## Fe1 Mn1 S3 in P2_1/m, No. 11, (100)-oriented surface, t_film = 11.1 Å
PBEsol results
work function: 5.33 eV

## Ba1 Fe2 O9 Sn1 Sr2 in P-3m1, No. 164
HSE06 results
net moment: 0.53 μB/atom

## Co7 Ga3 in C2/m, No. 12, (010)-oriented surface, t_film = 8.1 Å
r2SCAN results
calculated band gap: 0.00 eV

## Ni1 O2 Sb1 in C222_1, No. 20, (010)-oriented surface, t_film = 8.4 Å
PBEsol results
mean distance to the nearest neighbour: 1.932 Å
distance between the film's outermost nuclei: 7.750 Å
shortest distance between two atoms: 1.823 Å

## Cu1 In4 Y5 in P4/mmm, No. 123, (110)-oriented surface, t_film = 9.9 Å
vdW-DF2 results
remark: doubtful: it includes the strain energy of another functional's geometry
surface energy: 0.73 J/m2

## FePt12In3 in P4/mmm, neutral Pt vacancy (site 3 of 5), 32-atom cell, from the pure elements
r2SCAN results
defect formation energy: 1.21 eV

## Mo1 Se3 Ta1 Te1 in Pmm2, No. 25, V_Mo^0 defect (next to 4 Se and 2 Te), 24-atom supercell
optB88-vdW results
remark: doubtful: the cells may differ in a second way, such as a distortion that only some of them made, so their differences needn't come from the stated change
density of states within about 0.4 eV of the Fermi level: 0.468 states/eV per atom

## Ta4ZnGaC2 in P-6m2
r2SCAN+SOC results
density of states within about 0.2 eV of the Fermi level: 0.349 states/eV per atom

## Be1 C1 N2 in I-42d, No. 122, (110)-oriented surface, t_film = 5.4 Å
r2SCAN+D4 results
electron affinity: 1.44 eV

## Ag1 F12 Ta2 in P-1, No. 2
rVV10 results
density of states within about 0.4 eV of the Fermi level: 0.231 states/eV per atom

## CaCuO2 in P4/mmm, W substituting for Ca, 12.5% W
PBEsol results
density of states within about 0.4 eV of the Fermi level: 0.302 states/eV per atom

## Ta3Nb3Co4Cu2 in I4/mmm
PBEsol results
density of states within about 0.4 eV of the Fermi level: 1.016 states/eV per atom
highest zone-centre vibration of the computed cell: 249.4 cm⁻¹
energy of mixing from Ta3Co2Cu and Nb3Co2Cu in the P4/mmm structure: 1.059 meV/atom

## B4 Mn1, thin (010)-oriented layer, ~11 Å thick
r2SCAN results
remark: doubtful
work function: 5.79 eV

## HfSnS2 in R-3m, neutral Hf vacancy, 36-atom cell
PBEsol results
density of states within about 0.4 eV of the Fermi level: 0.340 states/eV per atom

## Pd2Au8Al in C2/m, (100) surface, 20.7 Å film
HSEsol results
work function: 4.94 eV

## melilite-type Ba2FeGe2O7
mBEEF results
calculated widest gap near the Fermi level: 1.492 eV
calculated gap between filled and empty levels: 0.849 eV

## Ca1 La2 Zn1 in P4mm, No. 99, (110)-oriented surface, t_film = 5.2 Å
r2SCAN+SOC results
surface energy: 0.66 J/m2

## H1 La1 S2 in P2_1/m, No. 11
PBEsol results
shortest distance between two atoms: 1.356 Å

## IrCuZn6 in Pmm2, Au substituting for Cu, 1 in 4
HSE06 results
density of states within about 0.4 eV of the Fermi level: 0.238 states/eV per atom

## In1 La2 O6 Sc1 in P2_1/c, No. 14, Sn_In defect, 1 out of 4
r2SCAN results
substitution energy: 2.04 eV

## Ag1 Ca2 P3 Zn2 in P6_3/mmc, No. 194, V_Ag^0 defect, 48-atom supercell, referenced to the pure elements
optPBE-vdW results
remark: doubtful: it includes the strain energy of another functional's geometry
defect formation energy: -0.27 eV

## As1 Mg1 Ru1 in Pnma, No. 62
r2SCAN results
lattice constant a: 6.637 Å
lattice constant b: 4.059 Å
lattice constant c: 7.174 Å

## Bi2 In3 S6 Sb1 in Cm, No. 8
RS-DDH results
calculated band gap: 1.20 eV

## Ge3Si3N8 in R3, In substituting for Ge, 1 in 6
r2SCAN results
substitution energy: 2.58 eV